Calculated properties

* molybdenum disilicide (P6222), C40 structure, in tension along [0001], other stresses relaxed: r2SCAN meta-GGA (remark: not checked against measurements; treated as a metal, though r2SCAN gives it a small gap; in r2SCAN an instability sets in before the peak) engineering tensile strain at the peak stress 27.5 %
* silicon (100) (clean p(2×2) buckled-dimer starting surface, added chlorine coverage 10.2 nm⁻²), one impact of a neutral 25 eV H atom, incident along the normal, aimed at a point 0.1 Å from the highest Si atom, on a line that passes 1.85 Å from Cl 1.0 Å above the top and 0.10 Å from Si at the top, slab at 0 K: r2SCAN molecular dynamics (remark: the pseudopotentials make the closest collision's repulsion too low; one trajectory, not a mean) kinetic energy of the atoms that stay (at the run's end, after 77 fs) 1.27 eV, gain in potential energy (at the run's end, after 77 fs) 1.66 eV, energy carried off by the damping that stands for the surrounding solid (at the run's end, after 77 fs) 0.00 eV
* vacant arsenic site near the boundary between the Al2O3 overlayer and gallium-terminated GaAs(001), 1.7 Å into the GaAs from interface 1, the upper cation-terminated (001) face of GaAs against Al2O3: TASK (remark: one site in one model; one charge is only metastable; the defect moves or rebonds away from this site; includes a wider rearrangement of the stack; a lower state of another sort isn't counted; the same calculation in HSE06 missed its lab check) transition level above valence band of GaAs (+2/+1) -0.29 eV
* sinoite (disilicon dinitride oxide), C–P complex (C_N–P_Si), charge +1, spin 1/2, about C1 symmetry, nucleus: C with 1 P at 1.73 Å and 2 Si at 1.83 to 1.84 Å, part of the defect and with the most spin: r2SCAN on HSE06 geometries (remark: in a test radical the isotropic part was over 25% off the all-electron value) isotropic ¹³C hyperfine coupling a 118 MHz, axial ¹³C hyperfine coupling b (A∥ = a + 2b) 68.3 MHz
* complex of one nitrogen vacancy and 2 hydrogen atoms near the interface of Al2O3 on GaN(0001), 1.5 Å into the GaN from interface 1, the Ga face, (0001), of GaN against Al2O3: TASK (remark: one site in one model; one charge is only metastable; the same calculation in HSE06 missed its lab check) transition level above valence band of GaN (-1/-2) 3.76 eV
* AlN(10-10), with one F on each top Al and one H on each top N, Mo atom (bonded to 2 O and 2 Cl, and to 2 F of the surface) of intact adsorbed MoO2Cl2, coverage 1.08 per nm²: HSE06 ΔSCF on r2SCAN+rVV10 geometries (remark: not checked against measurements; less sure for a transition metal in a compound) core-level Mo 3d5/2 binding-energy shift (relative to Mo bonded to 2 O and 2 Cl in gaseous MoO2Cl2) -1.09 eV
* ZrSiO4 (I41/amd), Mo migration by the interstitial mechanism, path: the lowest for long-range travel along one line, charge +2: r2SCAN meta-GGA (remark: the supercell may bias an open shell's anisotropy; not checked against measurements) migration barrier at a hydrostatic volume change of -1.5% 1.143 eV, migration barrier at a hydrostatic volume change of +1.5% 1.021 eV, migration barrier at -2% biaxial strain in the (001) plane 1.345 eV, migration barrier at +2% biaxial strain in the (001) plane 0.804 eV, migration barrier at -1% strain under uniaxial stress along [100] in the most favourable orientation 1.198 eV, migration barrier at +1% strain under uniaxial stress along [100] in the most favourable orientation 1.065 eV
* a-Al2O3 between two TaN(001) contacts, model's 2 Al atoms bonded to three O and one N in the amorphous Al2O3 in a stack: PBEsol on r2SCAN geometries (remark: atoms' shifts narrowly missed their lab check; one small model of the interface; the stack has a lower, rebuilt form; the shift's zero is unsure by a few tenths of an eV; the frozen core made Al's shifts 12% off in test molecules) mean initial-state Al 2p binding-energy shift (relative to the mean line 3 to 5.5 Å from the metal in the amorphous Al2O3) -0.38 eV, lowest initial-state Al 2p binding-energy shift (relative to the mean line 3 to 5.5 Å from the metal in the amorphous Al2O3) -0.63 eV, highest initial-state Al 2p binding-energy shift (relative to the mean line 3 to 5.5 Å from the metal in the amorphous Al2O3) -0.13 eV
* nickel (Fm-3m), freestanding 0.4-nm-thick (111)-oriented thin film, 2 atomic layers, 300 K, current along [1-21]: RPBE on rescaled PBEsol geometries (remark: not checked against measurements) ballistic conductance per width (Fermi level shifted by -0.2 eV) 8.45 G₀/nm, ballistic conductance per width (Fermi level shifted by -0.1 eV) 8.15 G₀/nm, ballistic conductance per width (Fermi level shifted by +0.1 eV) 8.91 G₀/nm, ballistic conductance per width (Fermi level shifted by +0.2 eV) 9.16 G₀/nm
* Si-N cleavage reaction in silicon nitride wet etching by aqueous HF2⁻ (model cluster SiF3-NHSi(NH2)3), 3 further explicit waters, etchant at 1 mol/L, associative path: LC-ωPBE-D3(BJ)/SMD//B3LYP-D4 (remark: this method missed its lab check; another path, with a much lower barrier, may be taken instead; ωB97M-V's Si-N barriers are far below those from measured etch rates) Gibbs energy barrier at 25 °C (largest rise from the reactants or any minimum reached first) 46.6 kJ/mol, log10 of the Eyring rate per bond in s⁻¹ (25 °C, 1 mol/L of etchant) 4.6
* VSi2 (P6222), interstitial Br, most stable site, Br takes a site of Si and pushes that atom out, Br next to 5 V and 9 Si, host Si displaced off the lattice sites: r2SCAN meta-GGA Bader charge of Br -0.71 e, Bader volume of Br 17.1 Å³
* gas-phase dissociative electron attachment e⁻ + AsMe2(SiMe3) → AsMe2⁻ + SiMe3: PBE0-D3(BJ)//ωB97X-D3(BJ) (remark: not checked against measurements) thermochemical threshold energy at 0 K 2.20 eV
* purple plague (Fm-3m), freestanding 0.21-nm-thick (110)-oriented thin film, 1 atomic layer, 300 K, current along [1-10]: PBEsol on rescaled r2SCAN geometries (remark: not checked against measurements) ballistic conductance per width (Fermi level shifted by -0.2 eV) 3.83 G₀/nm, ballistic conductance per width (Fermi level shifted by -0.1 eV) 4.18 G₀/nm, ballistic conductance per width (Fermi level shifted by +0.1 eV) 4.65 G₀/nm, ballistic conductance per width (Fermi level shifted by +0.2 eV) 4.61 G₀/nm
* ordered Hf0.5Zr0.5O2 (Pc), C–W complex (C_O–W_Hf), polar orthorhombic phase, Hf and Zr in alternate (001) planes, charge +1, spin 1/2, on the O site with 2 Hf and 1 Zr at a mean 2.11 Å, about C1 symmetry, nucleus: W with 1 C at 1.85 Å and 6 O at 1.99 to 2.28 Å, part of the defect, 1.85 Å from the atom with the most spin: HSE06 hybrid DFT (remark: transition-metal guests' couplings missed their lab check; this charge is never the stable one; much of the isotropic part may be the PAW potential's error; the PAW potential made test molecules' isotropic parts too large; the orbital term is left out, and may be large; the isotropic part lacks core polarization; in a test radical the isotropic part was over 25% off the all-electron value) principal ¹⁸³W hyperfine value (smallest in size) -31.2 MHz, principal ¹⁸³W hyperfine value (middle in size) -41.7 MHz, principal ¹⁸³W hyperfine value (largest in size) -64.0 MHz
* amorphous In-Ga-O with In:Ga = 1:5, Ga atom (bonded to 4 O at 1.86 to 1.92 Å), defect-free, quenched sample 7: HSE06 on r2SCAN geometries (remark: such values missed their lab check; a learned potential made the glass) quadrupole coupling C_Q of ⁷¹Ga -24.1 MHz
* a shorted capacitor of polar (Pca21) ZrO2 (001) between W-ended WN(0001) electrodes, 8 cation planes thick, NiAs-type WN strained to fit the film, abrupt single-domain model, polarization counted from cubic fluorite: LDA on r2SCAN+rVV10 geometries (remark: not checked against measurements; the electrode is strained by up to 6.8%) out-of-plane electric field in the film (negative if it opposes the polarization) 1.1 MV/cm